First-principles data

reaction AlCl3* → AlCl2* + Cl* on Al-terminated θ-CuAl2(001) precovered with 2.2 hfac per nm², 1.83 nm² cell, hfac: hexafluoroacetylacetonate; RPBE//rev-vdW-DF2 (remark: the surface itself rearranges; counts from the reactant's rearranged layer; the search may have missed a lower arrangement of the layer); energy of the transition state relative to the gas-phase reactant 0.89 eV
ferroelectric o-phase (Pca21) Hf0.5Zr0.5O2 (001) layer between two grounded N-terminated TiN (111) contacts, 8 cation planes thick, ordered alloy, rock-salt TiN strained to fit the film, abrupt single-domain model, polarization counted from cubic fluorite, with 1/2 O removed for each outermost cation at its top interface, polarized away from the top interface, at the interface that the polarization points toward; r2SCAN+rVV10 (remark: not checked against measurements; the film reconstructed here); areal density of contacts from the film's Zr to the electrode's N 7.6 per nm²; shortest length of contacts from the film's Zr to the electrode's N 2.28 Å; mean length of contacts from the film's Zr to the electrode's N 2.56 Å; areal density of contacts from the film's Zr to the electrode's Ti 11.4 per nm²; shortest length of contacts from the film's Zr to the electrode's Ti 3.11 Å; mean length of contacts from the film's Zr to the electrode's Ti 3.49 Å